First-principles data

clean α-Al2O3(0001), surface Al atom (bonded to 3 O, and to Cl of the adsorbate; 0.4 Å above the adsorbate-free surface's top heavy atom) beside reacted Si2Cl6 (split into Cl5Si2 (on Al and O) and Cl (on Al)), 0.73 nm⁻² coverage / PBEsol ΔSCF on r2SCAN+rVV10 geometries (remark: its lab check passed, but had no case like this; other products may be lower) / ΔE_B(Al 2p3/2) relative to the substrate line 0.66 eV